Calculated properties

r2SCAN gives Sm₃Fe₅O₁₂ garnet a width of the magnon spectrum of 125 meV.
r2SCAN gives Ti₃Mn₂Rh (P4/mmm) a width of the magnon spectrum of 410 meV.
r2SCAN gives AgCrOF₄ (P1̄) a width of the magnon spectrum of 478 meV, a spin wave stiffness D of 1000 meV Å² and an exchange stiffness of 4.5 pJ/m.
r2SCAN gives Ti₃CrCo₂ (Cmmm) a width of the magnon spectrum of 632 meV, a spin wave stiffness D of 1360 meV Å² and an exchange stiffness of 15 pJ/m.
r2SCAN predicts that Sc12Co6Rh (Im-3) has a width of the magnon spectrum of 297 meV.
r2SCAN predicts that BaCo₂Ge₂ (I4/mmm) (remark: The state that began with all its spins parallel has lost its moments, and lies 26 meV per spin above this order in r2SCAN, which is far less than parallel spins do in the model. So its spins don't follow the model, and none of these values can be relied on) has a width of the magnon spectrum of 238 meV and a slowest spin-wave velocity v_sw of 60 km s⁻¹.